## tetragonal Ge₂N₄SbTl (I-4)
vdW-DF2 results
computed VBM–CBM gap: 0.00 eV